DFT results

Calculations on rhombohedral U3AgLi3Se8 (R-3m) with DFT-r2SCAN yield a main component Vzz of the EFG tensor at Li of -0.013 ×10²¹ V/m², a η of the EFG at Li of 0.98, an unsigned quadrupole coupling constant (QCC) of Li of 0.012 MHz, a highest Li NQR frequency of 0.007 MHz, a main component Vzz of the EFG tensor at Ag of 2.32 ×10²¹ V/m² and a η of the EFG at Ag of 0.00.

Calculations on Y4GaGe3 (Pmm2) with DFT-r2SCAN yield a mean atomic volume of 23.0 A^3/atom.